[optB88-vdW//rev-vdW-DF2] the reaction SiHF2* → SiHF* + F* on Si-terminated PtSi(011) (axes b < a < c) (remark: not checked against measurements): reaction energy for separately adsorbed reactants and products = -0.15 eV
[r2SCAN+rVV10] β-Si3N4(0001) with 6.0 F and 6.0 NH per nm², band of the Si-F stretch of F bonded to Si (mixed with the motion of the slab's own bonds; 9 modes per cell), 1.5 nm² cell (remark: not checked against measurements): surface-normal component of the infrared intensity per cell = 280 km/mol
[LAK ΔSCF on r2SCAN geometries] amorphous HfO2 MIM capacitor with Ru(0001) electrodes, Hf atom (bonded to 6 O at 2.01 to 2.23 Å; 3.1 Å into the amorphous HfO2 from the electrode's outer plane) in a stack (remark: atoms' shifts narrowly missed their lab check; one small model of the interface; the stack has a lower, rebuilt form; the shift's zero is unsure by a few tenths of an eV; the frozen core made Hf's shifts 21% too large in test molecules): ΔE_B(Hf 4f) relative to the a-HfO2 average taken 3–5.5 Å from the metal electrode = -0.20 eV
[ωB97M-V//r2SCAN+rVV10] Si(111) with every top Si atom bearing a single H, etch step (*Si)3SiH + HF(g) + H2O(g) → (*Si)2SiHF + *SiH + H2O(g) (HF breaking the Si-Si back bond, with H2O as the proton's relay), 1.15 nm² cell (remark: not checked against measurements): joint adsorption energy of both molecules prior to reaction, with negative values for bound states = -0.63 eV, reaction energy from the separated reactants to the separated products = -0.33 eV, reaction energy from the separated reactants to the adsorbed products, before desorption = -0.53 eV, desorption energy (E_des) of the gas-phase product = 0.19 eV
[transition-state theory on r2SCAN-D4//ωB97M-V] the gas-phase reaction MoOBr4 + NH3 → MoOBr3(NH2) + HBr (remark: not checked against measurements; the saddle lies below the separated products; the program warned about an electronic state; the barrier from the reactants' complex may be much higher): lg(k′/s⁻¹) at 200 °C and 100 Pa coreactant partial pressure, pseudo-first-order = -0.5, lg(k′/s⁻¹) at 300 °C and 100 Pa coreactant partial pressure, pseudo-first-order = 0.0, lg(k′/s⁻¹) at 400 °C and 100 Pa coreactant partial pressure, pseudo-first-order = 0.4
[r2SCAN + dilute-defect thermodynamics with r2SCAN vibrations] Al2Lu (Fd-3m), Al_i, in an open site, not as a dumbbell, lowest such form found (remark: not checked against measurements): log10 c_eq (per lattice site) at 400 °C, stoichiometric composition = -28.1, base-10 logarithm of the equilibrium number of defects per lattice site at 400 °C in off-stoichiometric material with 0.2 at.% excess aluminum = -25.1, base-10 logarithm of the equilibrium number of defects per lattice site at 400 °C in off-stoichiometric material with 0.2 at.% excess lutetium = -31.1
[r2SCAN+rVV10] W(CO)6 adsorbed on freestanding graphene, coverage 0.77 per nm², intact: slab deformation energy = 0.00 eV, deformation energy of the adsorbate = 0.01 eV, interaction term of the adsorption energy, with adsorbate and surface in their deformed geometries = -0.42 eV, non-local dispersion part of the adsorption energy = -0.31 eV
[HSE06] theta-Al2O3 (C2/m), F on O's site next to interstitial H, in its lowest form at each charge (remark: it may have changed its form; a charge isn't stable at this strain; not checked against measurements): (0/-2) charge transition level above the VBM at +2% biaxial strain in the (001) plane = 6.398 eV
[r²SCAN] amorphous InGaZnO4 of low density (5.53 g/cm³), Zn atom (bonded to 4 O; 2.98 Å from the defect) at an O vacancy holding two H (charge +2; as one H on metal and a hydroxyl; the missing O was bonded to 1 In and 2 Ga; nearest metals Ga at 1.7 Å, In at 2.2 Å, Ga at 2.5 Å, Zn at 3.0 Å and Ga at 3.5 Å) (remark: such values missed their lab check; a learned potential made the glass): ⁶⁷Zn C_Q = -14.5 MHz, quadrupole asymmetry parameter η = 0.44
[rev-vdW-DF2] CN adsorbed on Si-terminated TaSi2(10-12) (remark: the surface itself rearranges): d_min(C–Ta), adsorbate C to surface Ta = 2.05 Å, d_min(N–Si), adsorbate N to surface Si = 1.86 Å, d_min(N–Ta), adsorbate N to surface Ta = 2.43 Å, intra-adsorbate C–N bond length = 1.24 Å
[ωB97M-V/C-PCM//B3LYP-D4] HF attack on a Si(OH)2F-OSiH3 cluster representing SiO2 with Si–O bond rupture in aqueous medium, 3 further explicit waters, etchant at 1 mol/L, associative path (remark: this method missed its lab check): Gibbs free energy barrier at 25 °C (largest rise from the reactants or any preceding minimum) = 51.6 kJ mol⁻¹, log10 of the Eyring rate constant per bond (s⁻¹) at 25 °C and 1 M etchant = 3.7
[HSE06 on r2SCAN geometries] amorphous In-Ga-Zn oxide (In:Ga:Zn = 10:1:1), In atom (bonded to 6 O at 2.12 to 2.42 Å), defect-free, quenched sample 4 (remark: such values missed their lab check, which had only other elements; a learned potential made the glass): ¹¹⁵In nuclear quadrupole coupling constant (C_Q) = 179 MHz
[r²SCAN] amorphous In-Ga oxide (In:Ga = 2:1), In atom (bonded to 5 O; to 6 O without the defect; 2.81 Å from the defect) at interstitial H (charge +1; as a hydroxyl; nearest metals Ga at 2.4 Å, In at 2.4 Å, Ga at 2.6 Å, Ga at 2.6 Å and In at 2.8 Å) (remark: such values missed their lab check, which had only other elements; a learned potential made the glass; includes a lasting rearrangement of the glass): ¹¹⁵In nuclear quadrupole coupling constant (C_Q) = -254 MHz, quadrupole asymmetry parameter η = 0.46
[HSE06] N_O in amorphous In-Ga-Zn-O (In:Ga:Zn = 3:1:2), at an O site originally bonded to Ga at 1.95 Å, In at 2.08 Å, In at 2.19 Å, In at 2.27 Å (remark: a learned potential made the glass; not checked against measurements, and a related check on crystals missed; one site in one model): O vacancy filling energy relative to ½N2 (q = 0 empty, q = -1 filled, E_F at the CBM, negative if exothermic) = 0.88 eV, O vacancy filling energy relative to ½N2 (q = +2 empty, q = -1 filled, E_F at the CBM, negative if exothermic) = -0.42 eV
[HSE06-D3(BJ)//r2SCAN+rVV10] (01-12) InF3, ligand transfer F* + AlCl(CH3)2 → CH3* + AlFCl(CH3), which hands CH3 to a top In atom (originally bonded to 6 F), 1.17 nm² cell (remark: r2SCAN+rVV10 missed its lab check on barriers): activation energy from the adsorbed state = 0.43 eV, energy of the TS referenced to the separated reactants = -1.74 eV, backward barrier from the adsorbed product state = 0.27 eV, effective barrier including desorption, defined as the largest rise from any state to a later state = 1.76 eV
[r2SCAN+rVV10//rev-vdW-DF2] CH3Cl* on NiSi(010) (Ni/Si termination, cell with b < a < c) (remark: the same calculation in rev-vdW-DF2 missed its lab check on binding energies): Gibbs adsorption energy within the harmonic approximation at 200 °C and 10 Pa = 0.62 eV, Gibbs adsorption energy within the harmonic approximation at 300 °C and 10 Pa = 0.83 eV, Gibbs adsorption energy within the harmonic approximation at 400 °C and 10 Pa = 1.03 eV
[r2SCAN+rVV10] wurtzite AlN co-doped with Ca (8.33% of cation sites) and V (4.17% of cation sites), stress-free, one quasi-random Al42Ca4V2N48 cell, single domain (remark: this method missed its lab check): piezoelectric tensor component d33 = 7.4 pm/V, piezoelectric tensor component d31 = -3.0 pm/V, piezoelectric tensor component d15 = -3.0 pm/V, film piezoelectric modulus d33,f under substrate clamping, along c = 5.14 pm/V
[r²SCAN] amorphous indium zinc oxide with an atomic In:Zn ratio of 2:1, In atom (bonded to 6 O at 2.16 to 2.37 Å), defect-free, quenched sample 1 (remark: such values missed their lab check, which had only other elements; a learned potential made the glass): ¹¹⁵In nuclear quadrupole coupling constant (C_Q) = 193 MHz, quadrupole asymmetry parameter η = 0.72
[BEEF-vdW on rev-vdW-DF2 geometries] bare wurtzite ZnO(10-10), ordered monolayer of the thiol C8H18S (R-SH → RS* + H*, R = octyl, H* on a surface anion) (remark: this kind of calculation missed its lab check): grafting density σ with minimum energy per molecule (σ = 2.98, 3.98 or 4.47) = 2.98 molecules/nm²
[HISS] low quartz (SiO2), H_i–As_Si, net spin 1 μB at charge -1 and 0 μB at charge -2, in a metastable form at charge -1 (remark: one charge is never the lowest (negative U); the pair isn't bound at some charges; such values missed their lab check): vertical excitation energy from the defect level to the CBM, initial charge state -2 = 3.95 eV, photon energy of vertical emission on hole capture at charge -2, if radiative = 5.03 eV
[r2SCAN-D4//PBE0-D3(BJ)] the gas-phase reaction Si(NEt2)(OMe)3 → Si(NHEt)(OMe)3 + C2H4 (remark: not checked against measurements): one-step activation enthalpy at 298 K = 276.3 kJ mol⁻¹
[LAK on r2SCAN geometries] amorphous indium gallium oxide with an atomic In:Ga ratio of 3:1, O atom (bonded to 3 In and 1 Ga; 2.79 Å from the defect) at interstitial H (charge -1; as H on metal; nearest metals In at 1.8 Å, In at 2.2 Å, In at 2.5 Å, In at 3.0 Å and In at 3.1 Å) (remark: such values missed their lab check; a learned potential made the glass; usually not the lowest form at this charge): ¹⁷O NMR quadrupolar coupling parameter C_Q = 2.56 MHz
[rev-vdW-DF2] an antiparallel bilayer of HfS2 sliding from AbC AcB to AbC BaC stacking, under a vertical pressure of 1 GPa, sites lettered from the bottom, anions in capitals (remark: the same calculation in r2SCAN+rVV10 missed its lab check; sensitive to the choice of valence shells): Frenkel–Kontorova width of a shear-type domain wall = 3.94 nm
[r2SCAN-D4/SMD//B3LYP-D4 with no outer waters] the aqueous conversion of [In(C10H12N2O8)(H2O)2]⁻ (dodecahedral, singlet, ligand bound by 2 amine N and 4 carboxyl O) to [In(C10H12N2O8)]⁻ (octahedral, singlet, ligand bound by 2 amine N and 4 carboxyl O), balanced by liquid water; ligand, in any protonation state: ethylenediaminetetraacetate (remark: not checked against measurements): standard Gibbs energy change at 25 °C = 0.2 kJ mol⁻¹